First-principles data

compound & case & functional & Si-N distance (bond to the leaving group) [Å] & magnitude of the imaginary frequency [cm-1] \\
\hline
the fourth transition state in the aqueous cleavage of the Si-N bond of Si(NH2)2F-NHSiH3 (a cluster model of silicon nitride) by water (helped by ethylenediamine) & 3 further explicit waters, etchant at 1 mol/L, associative path; at this point: Si-N breaks & B3LYP-D4/C-PCM & 2.475 & 140 \\